Calculated properties

formula, space group, case, functional, remark, result
Mo6IrPt, Pm-3, "neutral Mo vacancy defect, calculated in a cell of 32 atoms", PBEsol, -, average displacement of first-nearest-neighbor atoms away from the defect site -0.053 Å; maximum atomic displacement in the host lattice 0.162 Å
Si2CN4(100) surface, Aea2, t_film = 11.0 Å, PBEsol, -, E_surf 1.3 J/m2
K8Ag2Au2BiSb3, Cm, -, r2SCAN, doubtful: it includes the strain energy of another functional's geometry, enthalpy of formation -0.5 eV/atom
hexagonal Na3Bi(0001) surface, P6_3/mmc, t_film = 4.8 Å, PBEsol, -, electron affinity χ 2.6 eV